HSE06 predicts that a neutral vacant O site (next to 2 Ti) in trigonal Ba3Ti2SnO9 in P-3m1, trigonal (30-site supercell) (remark: doubtful: the moment doesn't fit the electron count, so bands are partly filled on this k-mesh) has a theoretical widest DOS gap near the Fermi level EF of 2.177 eV, a theoretical energy separation between the highest filled and lowest empty states of 0.000 eV, a net μ_spin per cell of 1.5 Bohr magnetons and a largest on-site spin moment of 0.244 Bohr magnetons.